Calculated properties

| crystal | system | functional | remark | integrated IR absorption intensity per cell, summed over both in-plane polarisations [km/mol] |
|---|---|---|---|---|
| α-cristobalite SiO₂(101) surface with 4.9 single silanol groups per nm² | band of the Si-O stretch of OH bonded to Si and Y (one mode per cell) at the reacting site before the step Y-O-H* + HfCl4 → Y-O-HfCl3* + HCl (earlier: YCp3 binds at O-H and loses Cp as CpH, then H2O replaces the grafted group's Cp with OH, releasing CpH (twice)), cell area 1.6 nm² | DFT (PBEsol) | not checked against measurements; one OH had gained or lost an atom beforehand, which the equation doesn't show; rough, from few k-points | 61 |